Simulation summary

[PBEsol+D3(BJ)] CaAu2Sn2 (space group No. 139): N(E) within ~0.2 eV of E_F = 0.322 states/eV per atom
[HSE06] La2TiNbGe2 (space group No. 115): N(E) within ~0.2 eV of E_F = 0.562 states/eV per atom
[vdW-DF-cx] Na2LiSb (space group F-43m): hole eff. mass (directional harmonic avg.) = 0.233 m_e
[r²SCAN] fcc silver, under uniaxial strain of +1.6% in the [111] direction, other dimensions fixed: ρ_ab (phonon-limited, 300 K) = 1.896 μΩ cm, c-axis ρ_e-ph at 300 K = 1.968 μΩ cm, λ_ep = 0.152, electron mean free path λ (300 K) = 46.14 nm [lab value: unstrained Ag (Fm-3m): resistivity = 1.59 μΩ cm (bulk), electron–phonon coupling constant = 0.13 (recommended thermodynamic lambda); unstrained Ag (fcc, Fm-3m): resistivity = 1.6 μΩ cm (293 K)]